Computed values

Task: estimate the r2SCAN+rVV10 result for non-crystalline SiCN:H (45 at.% Si, 23 at.% C, 11 at.% N and 21 at.% H, ρ = 2.408 g/cm³) (remark: a learned potential made the glass).
Answer: pressure P -2.4 GPa

Q: What does r2SCAN+rVV10 give for non-crystalline Sn–In–W–Zn–O (17.4 at.% Sn, 6.7 at.% In, 6 at.% W, 3.4 at.% Zn and 66.4 at.% O) (remark: a learned potential made the glass; this method failed its lab check; its conductivities tend to be low)?
A: The κAF at 100 K is 0.384 W/m-K, the κAF at 150 K is 0.501 W/m-K, the κAF at 200 K is 0.580 W/m-K, the κAF at 250 K is 0.636 W/m-K, the κAF at 400 K is 0.725 W/m-K and the κAF at 500 K is 0.753 W/m-K.

Q: What does r2SCAN+rVV10 give for non-crystalline Al–Ge–Zr–O (17.4 at.% Al, 14.5 at.% Ge, 4.3 at.% Zr and 63.8 at.% O) (remark: a learned potential made the glass)?
A: The harmonic lattice specific heat CV at 500 K is 0.722 J/(g K) and the harmonic lattice specific heat CV at 600 K is 0.756 J/(g K).

Q: What does r2SCAN+rVV10 give for amorphous In65Sn15Zn14Si6 oxide (remark: a learned potential made the glass)?
A: The density ρ is 6.437 g cm⁻³, the tensile modulus is 107.111 GPa, the average cation CN is 5.433, the average bond distance is 2.104 Å and the energy of formation is -1.831 eV per atom.